Task: estimate the DFT (r2SCAN) result for triclinic IrSi3P2 in P1.
Answer: mean atoms-in-molecules (AIM) charge on Ir -1.16 e, mean atoms-in-molecules (AIM) charge on Si 1.32 e and mean atoms-in-molecules (AIM) charge on P -1.40 e

Q: What does DFT (r2SCAN) give for BaCa2Ga2Al2 in R-3m?
A: The imaginary part of the interband dielectric function at 0.5 eV is 11, the imaginary part of the interband dielectric function at 0.75 eV is 6.8, the imaginary part of the interband dielectric function at 1 eV is 6.3, the imaginary part of the interband dielectric function at 1.25 eV is 7.3, the imaginary part of the interband dielectric function at 1.5 eV is 13 and the imaginary part of the interband dielectric function at 2 eV is 30.